## one added water molecule (whole or as two hydroxyls) in amorphous InGaZnO4 of low density (5.53 g/cm³), mean over sites beside voids
DD-PBE0 results
remark: a learned potential made the glass; not checked against measurements, and a related check on crystals missed
energy as two hydroxyls less that as the whole molecule: -0.39 eV